formula & space group & case & theory & remark & result & measured \\
\hline
CdNiCl4 & C2/m & sheet, 1 layer & DFT-LDA & - & magnetic moment per atom 0.33 μ_B/atom & - \\
Zr3SiO8 & P-43m & V substituting for Si, 1 in 4 & DFT (PBEsol) & - & a-axis lattice constant 5.021 Å; average distance from the dopant site to its 4 nearest neighbors 1.826 Å; per-atom volume change ΔV/V0 0.601 % & - \\
hexagonal close-packed zirconium(0001) surface & - & 7.7 Å thick layer & RPBE & - & density of states within about 0.2 eV of the Fermi energy 1.810 states/eV per atom & - \\
Cd2HgS2Se(010) surface & Cm & 8.3 Å thick layer & HSE06@PBE & - & calculated electronic band gap 2.05 eV & - \\
BaCaZr2O6(100) surface & Imm2 & 8.8 Å thick layer & DFT (PBEsol) & - & calculated electronic band gap 3.53 eV & - \\
Y3C2I & P-3m1 & neutral Y vacancy (6-fold site), 24-atom cell & PBE0 & - & calculated maximum bandgap in the neighbourhood of the Fermi energy 0.896 eV; calculated energy gap between occupied and unoccupied states 0.000 eV; total spin magnetic moment of the cell 1 μ_B; largest on-site spin moment 0.131 μ_B & - \\
ZrMo2 & I41/amd & substitutional Hf impurity at the Zr site (Hf_Zr), -0.8% biaxial strain in the (001) plane, 1/8 doping & DFT (PBEsol) & - & substitution energy E_sub -0.09 eV & - \\
beta-antimony tetroxide(001) surface & - & 6.5 Å thick layer & DFT-LDA & doubtful: it includes the strain energy of another functional's geometry & surface energy per unit area 1.53 J/m^2 & - \\
LaNiBN(001) surface & P4/nmm & 22.1 Å thick layer & DFT (PBEsol) & - & E_vac − EF 2.22 eV & - \\
zinc-blende HgSe & F-43m & (110) surface, 6.7 Å film & DFT (PBEsol) & - & electron affinity 4.76 eV & - \\
ordered Sr0.5Ca0.5F2(11-20) surface & R-3m & 5.9 Å thick layer & PET-MAD-S 1.6 (machine-learned potential) & - & surface energy per unit area 0.69 J/m^2 & - \\
monoclinic As2Se3 & P21/c & sheet, 3 layers & RPBE+D3 & - & VBM depth below vacuum 5.23 eV & - \\
MgY2C2 & P-6m2 & substitutional Au impurity at the Mg site (Au_Mg), sublattice concentration 1/7 & DFT (PBEsol) & - & substitution energy E_sub 0.37 eV & - \\
yttrium niobate(001) surface & P2/c & 10.6 Å thick layer & DFT-LDA & doubtful: it includes the strain energy of another functional's geometry & surface energy per unit area 1.45 J/m^2 & - \\
Ni3Bi4(001) surface & C2/m & 16.6 Å thick layer & DFT (PBE) & - & density of states within about 0.2 eV of the Fermi energy 0.562 states/eV per atom & - \\
ZrPdTe4 & C2/m & - & DFT (PBE) & - & density of states within about 0.4 eV of the Fermi energy 0.533 states/eV per atom & - \\
ordered GeSe0.25S0.75 & - & two-dimensional crystal & HSE06 hybrid DFT & doubtful: it includes the strain energy of another functional's geometry & enthalpy of mixing from the two-dimensional end members GeSe and GeS of the same structure type 7.421 meV per atom & - \\
SrPd5 & P6/mmm & substitutional La impurity at the Sr site (La_Sr), sublattice concentration 1/6 & r2SCAN meta-GGA & - & a-axis lattice constant 5.406 Å; c-axis length 4.411 Å; average distance from the dopant site to its 18 nearest neighbors 3.340 Å; per-atom volume change ΔV/V0 -0.129 % & - \\
niobium(110) surface & Im-3m & 11.7 Å thick layer & revPBE & doubtful: it includes the strain energy of another functional's geometry & surface energy per unit area 1.99 J/m^2 & Nb (Im-3m): mean surface energy = 2.21 J/m² (at melting point, in vacuum, zero creep) \\
WTiO4 & Pmma & - & DFT (PBEsol) & - & ΔHf -2.47 eV per atom & - \\
BiSb3SeTe5 & Cm & - & DFT (PBE) & - & min. internuclear distance 2.826 Å & - \\
Li3In & I4/mmm & (100) surface, 4.2 Å film & PET-OMAD-S (machine-learned potential) & - & surface energy per unit area 0.62 J/m^2 & - \\
B2 RhAl & Pm-3m & (110) surface, 4.2 Å film & DFT (PBE) & - & E_vac − EF 4.78 eV & - \\
ordered In1.5Al0.5O3 & R3 & neutral In vacancy (V_In) (site 2 of 3), periodic cell with 40 atoms & DFT-LDA & - & mean outward displacement of first-shell atoms from the defect site 0.126 Å; maximum atomic displacement in the host lattice 0.326 Å & - \\